| Formula | Symmetry | System | Method | Result |
|---|---|---|---|---|
| tetragonal CrB | - | - | PBEsol+DMFT | largest persistent d-electron local moment in the paramagnet 0.167 μB; largest instantaneous d-electron local moment 1.868 μB; quasiparticle mass renormalisation 1.238 |
| orthorhombic SrPdNiGa5 | Imm2, No. 44 | applied [100]–[001] shear of +6.75% | PBEsol+DMFT | largest persistent d-electron local moment in the paramagnet 0.019 μB; largest instantaneous d-electron local moment 0.962 μB; quasiparticle mass renormalisation 1.049 |
| MnFeGe2 | P4/mmm | - | PBEsol+DMFT | largest persistent d-electron local moment in the paramagnet 0.669 μB; largest instantaneous d-electron local moment 2.015 μB; quasiparticle mass renormalisation 1.617 |
| BaMnAlIn2 | P4/mmm | - | PBEsol+DMFT | largest persistent d-electron local moment in the paramagnet 0.999 μB; largest instantaneous d-electron local moment 2.234 μB; quasiparticle mass renormalisation 1.741 |
| orthorhombic Co2C | Pnnm, No. 58 | uniaxial strain ∥ [001]: -0.8% | PBEsol+DMFT | largest persistent d-electron local moment in the paramagnet 0.213 μB; largest instantaneous d-electron local moment 1.451 μB; quasiparticle mass renormalisation 1.521 |
| orthorhombic Cr2OTeBr2 | Pmmn, No. 59 | at 1 GPa | PBEsol+DMFT | largest persistent d-electron local moment in the paramagnet 3.975 μB; largest instantaneous d-electron local moment 4.096 μB |
| cubic ReCo2Si | Fm-3m, No. 225 | in the MnCo2Si lattice | PBEsol+DMFT | largest persistent d-electron local moment in the paramagnet 0.315 μB; largest instantaneous d-electron local moment 1.392 μB; quasiparticle mass renormalisation 1.350 |
| rhombohedral CdNiC2O6 | R-3, No. 148 | - | PBEsol+DMFT | largest persistent d-electron local moment in the paramagnet 1.871 μB; largest instantaneous d-electron local moment 1.905 μB |
| ScHf2Fe9 | R-3m | - | PBEsol+DMFT | largest persistent d-electron local moment in the paramagnet 1.153 μB; largest instantaneous d-electron local moment 2.070 μB; quasiparticle mass renormalisation 2.224 |
| tetragonal LaMn2Al5 | I4/mmm, No. 139 | in the HfMn2Al5 lattice | PBEsol+DMFT | largest persistent d-electron local moment in the paramagnet 2.174 μB; largest instantaneous d-electron local moment 2.711 μB |
| cubic TaRuCu4 | F-43m, No. 216 | - | PBEsol+DMFT | largest persistent d-electron local moment in the paramagnet 0.110 μB; largest instantaneous d-electron local moment 1.497 μB; quasiparticle mass renormalisation 1.044 |
| tetragonal LaCoNb2O7Br | P4/mmm, No. 123 | biaxially strained by -1.5% in the (001) plane | PBEsol+DMFT | largest persistent d-electron local moment in the paramagnet 2.831 μB; largest instantaneous d-electron local moment 2.868 μB |
| tetragonal Ni5Al | P4/mmm, No. 123 | - | PBEsol+DMFT | largest persistent d-electron local moment in the paramagnet 0.362 μB; largest instantaneous d-electron local moment 1.041 μB; quasiparticle mass renormalisation 2.156 |
| Pb2RuTaO6 | P4/mmm | - | PBEsol+DMFT | largest persistent d-electron local moment in the paramagnet 0.547 μB; largest instantaneous d-electron local moment 1.348 μB; quasiparticle mass renormalisation 1.818 |
| rhombohedral BaIrRh2In4 | R-3m, No. 166 | biaxially strained by +4.5% in the (11-20) plane | PBEsol+DMFT | largest persistent d-electron local moment in the paramagnet 0.065 μB; largest instantaneous d-electron local moment 1.144 μB; quasiparticle mass renormalisation 1.061 |
| tetragonal Sr2Ag2MnO2Se2 | I4/mmm, No. 139 | - | PBEsol+DMFT | largest persistent d-electron local moment in the paramagnet 4.679 μB; largest instantaneous d-electron local moment 4.710 μB |